When orthorhombic UO2At in Cmcm, orthorhombic is calculated with HSE06 hybrid DFT, the calculated E_g is 1.2 eV.

When monoclinic Fe2HBr8 in C2/m, monoclinic is calculated with HSE06 hybrid DFT, the calculated E_g is 0.3 eV.